[GGA-PBEsol] WC-type molybdenum mononitride, +1.5% shear, axes [1-100] and [11-20] (remark: without LO-TO splitting): ω_max(Γ) = 515 cm⁻¹
[GGA-PBEsol] InYSe2 [Amm2] (remark: without LO-TO splitting): ω_max(Γ) = 208 cm⁻¹
[HSE] Zn6S5Te [Cm], -1% [010] uniaxial strain (remark: without LO-TO splitting): ω_max(Γ) = 335 cm⁻¹
[GGA-PBEsol] cadmium diarsenide [I4_122], P = 4.5 GPa (remark: without LO-TO splitting): ω_max(Γ) = 267 cm⁻¹
[PET-OMat-S (machine-learned potential)] Sn3Si5 [P-43m] (remark: without LO-TO splitting): ω_max(Γ) = 410 cm⁻¹
[r²SCAN] ZnHg4SSe4 [R3m] (remark: without LO-TO splitting): ω_max(Γ) = 258 cm⁻¹
[r2SCAN+rVV10] WVS2Te2 [P3m1] (remark: without LO-TO splitting): ω_max(Γ) = 395 cm⁻¹
[r²SCAN] Ga2InP3 [I-4m2], P = 8 GPa (remark: without LO-TO splitting): ω_max(Γ) = 400 cm⁻¹